PW6B95-D3(BJ)//ωB97X-D3(BJ) gives the oxidative addition [Ir(Me-amd)(CO)] + HI → [IrH(Me-amd)I(CO)] in the gas phase (Me-amd: N,N'-dimethylacetamidinate) (remark: the same calculation in ωB97M-V missed its lab check on transition metals' reaction enthalpies) a ΔH of reaction at 298 K of -242.4 kJ mol⁻¹. ωB97X-D3(BJ) predicts that gaseous Ti(HCOO)(CH3)Cl2 has a net dipole moment of 2.89 D. HISS predicts that O_i in the interfacial region of Si2N2O on Si(001) (4.4 Å from interface 1 in a-Si2N2O, bonded to 2 Si for q = 0 and to 3 Si for q = -2) (remark: one site in one model; one charge is only metastable; includes a wider rearrangement of the stack; not converged with the cell's size; the same calculation in HSE06 missed its lab check) has a 0/-2 trap level above the silicon valence band edge of 1.77 eV. RPBE//rev-vdW-DF2 predicts that the reaction AlH2Cl* → AlH2* + Cl* on Al-terminated D023-ZrAl3(110) (remark: this method puts whole depositions too far uphill) has a reaction energy with each species adsorbed separately of 0.20 eV. r2SCAN+rVV10 gives a single yttrium adatom supported on monolayer SnS2 in the 1T phase (remark: this method missed its lab check on metal adatoms; may depend on the cell and k-mesh) an adsorption energy relative to the free atom (negative = bound) of -6.008 eV. HSE06//r2SCAN+rVV10 predicts that the reaction OH(surface) + HCl(g) → Cl(surface) + H2O(g) on α-quartz SiO2(10-10) with 7.6 vicinal silanols per nm², after replacing 0.8 OH per nm² by Cl (1.31 nm² surface cell) (remark: not checked against measurements) has an average ΔE of reaction over the coverage range from zero to the present coverage of 0.57 eV. r2SCAN+rVV10 predicts that the band of the Hf-Cl stretch of Cl bonded to Hf (one mode per cell) at the reacting site before the step O-H* + O-HfCl3* → (O)2HfCl2* + HCl (earlier: HfCl4 binds at O-H and loses Cl as HCl) on hydroxylated monoclinic ZrO2(-111), with 4.5 bridging OH per nm² (1.3 nm² cell) (remark: less sure, as it couples to atoms that were held) has a relative contribution of the named vibration to the band of 60 %. LAK on r2SCAN geometries gives an O atom (bonded to 1 In and 3 Ga; 3.20 Å from the defect) at an O vacancy (charge +2; the missing O was bonded to 3 Ga; nearest metals Ga at 1.6 Å, Ga at 2.3 Å, Ga at 3.0 Å, Ga at 3.2 Å and Ga at 3.3 Å) in amorphous In-Ga-Zn-O (In:Ga:Zn = 1:4:1) (remark: such values missed their lab check; a learned potential made the glass; includes a lasting rearrangement of the glass) a ¹⁷O quadrupolar coupling constant C_Q of -3.41 MHz. DFT-r2SCAN gives a Ga atom (with a share of the trapped electrons; neighbours O at 1.90, 1.90 and 1.92 Å; nearest metal Zn at 2.34 Å; 1.37 Å from the defect) at an O vacancy (charge 0; the missing O was bonded to 2 Ga and 1 Zn; nearest metals Ga at 1.4 Å, Zn at 1.9 Å, Ga at 2.0 Å, Ga at 3.3 Å and Ga at 3.4 Å) in Ga-Zn-O in the amorphous phase (Ga:Zn at. ratio 1:1) (remark: a learned potential made the glass) an increase in s-electron count within the atomic sphere relative to the same atom without the defect of 0.12. DD-r2SCAN predicts that V_{Te}–V_{Te} in zincblende ZnTe (most stable configuration of each charge state) (remark: not checked against measurements) has a relaxation volume of the defect with charge +2, electron chemical potential at the VBM of 20.6 Å^3, a relaxation volume ΔV_rel of the +2 charge state, Fermi energy at the conduction band edge of 54.4 Å^3, a lower bound over defect orientations of the formation energy change per unit tensile biaxial strain in the (001) plane, charge +2, Fermi level at VBM of -61 meV/%, a max. slope of formation energy vs. (001) biaxial tensile strain across orientational variants of the defect, q = +2, EF = VBM of -59 meV/%, a minimum ∂E_form/∂ε over orientations, uniaxial tension along [110] with lateral relaxation, charge state +2, Fermi level at Ev of -51 meV/% and a max. dE_f/dε over orientations (uniaxial stress ∥ [110], tensile ε > 0, q = +2, EF = E_VBM) of -10 meV/%. RPBE on rescaled r2SCAN geometries predicts that a freestanding (010) thin film (t = 0.97 nm) of HfSi2 (space group #63) (6 atomic layers thick, Si surface and Hf subsurface layers on each side, 2.10 Å apart before relaxation) (remark: not checked against measurements) has a per-atom excess energy E_exc vs. bulk (0 K, extra atoms vs. diamond Si) of 0.360 eV per atom and an excess energy normalized by nominal surface area (T = 0 K, extra atoms referred to diamond-phase Si) of 1.70 J/m^2. LAK on r2SCAN geometries predicts that the F-43m phase of AlSb with Cd-for-Al substitution at 6.25% of the Al positions (doping level 1.1×10²¹ cm⁻³) (neutral dopant repeated periodically, cell clamped at the dopant-free r2SCAN+rVV10 lattice, SO coupling ignored) (remark: the same calculation in HSE06 missed its lab check) has a calculated Eg(doped) − Eg(undoped), taken between host-like band edges of -0.092 eV.